First-principles data

Task: estimate the r2SCAN+rVV10//rev-vdW-DF2 result for an adlayer of SiF on Mo(321) (1.11 nm² cell).
Answer: average formation energy per adsorbate at a coverage of 0.9 nm⁻², relative to gas-phase HF, SiH4 and H2 -3.18 eV, average formation energy per adsorbate at a coverage of 3.6 nm⁻², relative to gas-phase HF, SiH4 and H2 -3.08 eV, average formation energy per adsorbate at a coverage of 5.4 nm⁻², relative to gas-phase HF, SiH4 and H2 -2.98 eV, average formation energy per adsorbate at a coverage of 7.2 nm⁻², relative to gas-phase HF, SiH4 and H2 -2.86 eV, average formation energy per adsorbate at a coverage of 9.0 nm⁻², relative to gas-phase HF, SiH4 and H2 -2.77 eV and average formation energy per adsorbate at a coverage of 10.8 nm⁻², relative to gas-phase HF, SiH4 and H2 -2.69 eV

Task: estimate the RPBE//rev-vdW-DF2 result for Ru/Ru(10-15) (supercell area of 1.35 nm²) (remark: not checked against measurements).
Answer: mean formation energy per adsorbate under Ru-rich conditions (μ_Ru of the bulk solid) at 0.7 nm⁻² 0.36 eV, mean formation energy per adsorbate under Ru-rich conditions (μ_Ru of the bulk solid) at 5.9 nm⁻² 0.03 eV, mean formation energy per adsorbate under Ru-rich conditions (μ_Ru of the bulk solid) at 8.9 nm⁻² 0.02 eV and mean formation energy per adsorbate under Ru-rich conditions (μ_Ru of the bulk solid) at 17.7 nm⁻² 0.02 eV